| Compound | Case | Method | Remark | Segregation energy from the ninth atomic layer to the sixth atomic layer (negative if favourable) [eV] |
|---|---|---|---|---|
| clean Si(001)-2×1, calculated in a cell of four dimers | neutral Ge atom on Si's site, 1.18 nm² surface cell | rev-vdW-DF2//r2SCAN+rVV10 | r2SCAN+rVV10 missed its lab check | 0.00 |